HSE06 run on ScAl3N4 in Pmn21, temperature: 300 finished: lattice thermal conductivity in its best direction at 300 K by the Boltzmann equation in HSE06 = 68.19 W/(m K), mean lattice thermal conductivity with one isotope of each element at 300 K by the Boltzmann equation in HSE06 = 62.09 W/(m K), share of the heat-carrying phonons' scattering that is by four-phonon collisions at 300 K by the Boltzmann equation in HSE06 = 2.0 %, free path beyond which half of the heat is carried at 300 K by the Boltzmann equation in HSE06 = 173.6 nm, lattice thermal conductivity along a at 300 K by the Boltzmann equation in HSE06 = 64.49 W/(m K), lattice thermal conductivity along b at 300 K by the Boltzmann equation in HSE06 = 53.23 W/(m K)
HSE06 run on Zn2TaN3 in Cmc2_1, temperature: 300 finished: lattice thermal conductivity in its best direction at 300 K by the Boltzmann equation in HSE06 = 24.01 W/(m K), mean lattice thermal conductivity with one isotope of each element at 300 K by the Boltzmann equation in HSE06 = 22.76 W/(m K), share of the heat-carrying phonons' scattering that is by four-phonon collisions at 300 K by the Boltzmann equation in HSE06 = 6.5 %, free path beyond which half of the heat is carried at 300 K by the Boltzmann equation in HSE06 = 116.7 nm, lattice thermal conductivity along a at 300 K by the Boltzmann equation in HSE06 = 20.47 W/(m K), lattice thermal conductivity along b at 300 K by the Boltzmann equation in HSE06 = 21.11 W/(m K)
HSE06 run on alpha-BeO finished: lattice thermal conductivity in its best direction at 300 K by the Boltzmann equation in HSE06 = 390.34 W/(m K), rise in the lattice thermal conductivity in HSE06 at 300 K with one isotope of each element = 1.9 %
HSE06 run on CuMgInTe3 in I-42d, temperature: 300 finished: lattice thermal conductivity in its best direction at 300 K by the Boltzmann equation in HSE06 = 5.84 W/(m K), mean lattice thermal conductivity with one isotope of each element at 300 K by the Boltzmann equation in HSE06 = 5.50 W/(m K), share of the heat-carrying phonons' scattering that is by four-phonon collisions at 300 K by the Boltzmann equation in HSE06 = 17.9 %, free path beyond which half of the heat is carried at 300 K by the Boltzmann equation in HSE06 = 128.4 nm, lattice thermal conductivity along a at 300 K by the Boltzmann equation in HSE06 = 5.84 W/(m K), lattice thermal conductivity along b at 300 K by the Boltzmann equation in HSE06 = 5.84 W/(m K)
HSE06 run on Zn3BeS4 in I-42m, temperature: 300 finished: lattice thermal conductivity in its best direction at 300 K by the Boltzmann equation in HSE06 = 19.65 W/(m K), mean lattice thermal conductivity with one isotope of each element at 300 K by the Boltzmann equation in HSE06 = 19.80 W/(m K), share of the heat-carrying phonons' scattering that is by four-phonon collisions at 300 K by the Boltzmann equation in HSE06 = 9.2 %, free path beyond which half of the heat is carried at 300 K by the Boltzmann equation in HSE06 = 231.1 nm, lattice thermal conductivity along a at 300 K by the Boltzmann equation in HSE06 = 18.10 W/(m K), lattice thermal conductivity along b at 300 K by the Boltzmann equation in HSE06 = 18.10 W/(m K)
HSE06 run on Gd2S3-type Y2O3 in Pnma finished: lattice thermal conductivity in its best direction at 300 K by the Boltzmann equation in HSE06 = 4.28 W/(m K)
HSE06 run on FeAl3 in P42/mnm finished: lattice thermal conductivity in its best direction at 300 K by the Boltzmann equation in HSE06 = 11.05 W/(m K)
HSE06 run on CaLu2O4 in Pnma finished: lattice thermal conductivity in its best direction at 300 K by the Boltzmann equation in HSE06 = 4.44 W/(m K)
HSE06 run on AgZn2AlO4 in I-42m, temperature: 300 finished: lattice thermal conductivity in its best direction at 300 K by the Boltzmann equation in HSE06 = 6.17 W/(m K), mean lattice thermal conductivity with one isotope of each element at 300 K by the Boltzmann equation in HSE06 = 5.95 W/(m K), share of the heat-carrying phonons' scattering that is by four-phonon collisions at 300 K by the Boltzmann equation in HSE06 = 20.4 %, free path beyond which half of the heat is carried at 300 K by the Boltzmann equation in HSE06 = 38.9 nm, lattice thermal conductivity along a at 300 K by the Boltzmann equation in HSE06 = 6.17 W/(m K), lattice thermal conductivity along b at 300 K by the Boltzmann equation in HSE06 = 6.17 W/(m K)
HSE06 run on Rb2Mn3O4 in Ibam, temperature: 300 (remark: without scattering by spins) finished: lattice thermal conductivity in its best direction at 300 K by the Boltzmann equation in HSE06 = 1.88 W/(m K), mean lattice thermal conductivity with one isotope of each element at 300 K by the Boltzmann equation in HSE06 = 1.37 W/(m K), lattice thermal conductivity along a at 300 K by the Boltzmann equation in HSE06 = 1.88 W/(m K), lattice thermal conductivity along b at 300 K by the Boltzmann equation in HSE06 = 1.24 W/(m K), lattice thermal conductivity along c at 300 K by the Boltzmann equation in HSE06 = 0.99 W/(m K)
HSE06 run on Cu2CdSnTe2S2 in C2, temperature: 300 finished: lattice thermal conductivity in its best direction at 300 K by the Boltzmann equation in HSE06 = 4.09 W/(m K), mean lattice thermal conductivity with one isotope of each element at 300 K by the Boltzmann equation in HSE06 = 3.98 W/(m K), share of the heat-carrying phonons' scattering that is by four-phonon collisions at 300 K by the Boltzmann equation in HSE06 = 16.2 %, free path beyond which half of the heat is carried at 300 K by the Boltzmann equation in HSE06 = 122.1 nm, lattice thermal conductivity along a at 300 K by the Boltzmann equation in HSE06 = 3.95 W/(m K), lattice thermal conductivity along b at 300 K by the Boltzmann equation in HSE06 = 4.09 W/(m K)
HSE06 run on NdBO3 in P-1 finished: lattice thermal conductivity in its best direction at 300 K by the Boltzmann equation in HSE06 = 4.18 W/(m K)